DFT results

V2AlC [P63/mmc], O trapped at a vacancy of V, O next to 3 Al and 1 V
functional: DFT-r2SCAN
minimum O-Al distance: 1.80 Å
minimum O-V distance: 2.09 Å
O distance to the closest unrelaxed Al site (occupied sites only): 1.67 Å
separation between the oxygen atom and the closest vacant vanadium lattice site: 2.2 Å

AlNi [Pm3̄m], Cu on one Ni site paired with O displaced from the center of a second, vacant Ni site, CsCl prototype, 108-site cell, d_pair = 3.12 Å, d_sites = 2.86 Å, 2 host atoms neighboring both defects, O adjacent to 4 Al + 1 Ni
functional: DFT-r2SCAN
minimum O-Al distance: 1.97 Å
O off-site displacement: 1.16 Å